1. RhNa5O4 (C2/m): r2SCAN magnetic moment per atom 0.00 μB per atom
2. Sn6V6Mg (P6/mmm): r2SCAN magnetic moment per atom 0.00 μB per atom
3. Mn4ZnS5 (P3m1): r2SCAN+rVV10 magnetic moment per atom 0.00 μB per atom
4. Na2Bi2Fe3F17 (P-1): r2SCAN+rVV10 magnetic moment per atom 0.00 μB per atom
5. Be4NpN4 (I4/m): r2SCAN magnetic moment per atom 0.33 μB per atom
6. 1T-hafnium ditelluride (P-3m1): r2SCAN+rVV10 magnetic moment per atom 0.00 μB per atom
7. Ra4CoO5 (P4/nmm): r2SCAN magnetic moment per atom 0.00 μB per atom
8. Li3Ni2Fe3O8 (Immm): r2SCAN+U magnetic moment per atom 0.00 μB per atom
9. sulvanite-type copper tantalum telluride: r2SCAN+D3 magnetic moment per atom 0.00 μB per atom
10. MnRbN (P4/nmm): r2SCAN+rVV10 magnetic moment per atom 0.00 μB per atom
11. LiCrO2 (Fd-3m): r2SCAN+U magnetic moment per atom 0.00 μB per atom
12. mercury selenide (HgSe) (Pnma): optB86b-vdW magnetic moment per atom 0.00 μB per atom
13. NiAg2Sr2O2Se2 (I4/mmm): r2SCAN magnetic moment per atom 0.00 μB per atom
14. vanadium monoxide (VO) (P6_3/mmc): r2SCAN magnetic moment per atom 1.00 μB per atom
15. BaEuBe2Si2 (P-3m1): r2SCAN magnetic moment per atom 0.00 μB per atom
16. Al7O3N5 (R3m): r2SCAN magnetic moment per atom 0.00 μB per atom